Simulation summary

When Ti<sub>2</sub>SnS<sub>2</sub>SeTe<sub>3</sub> (P1) is calculated with DFT (LDA), the computed E<sub>g</sub> is 0.0 eV.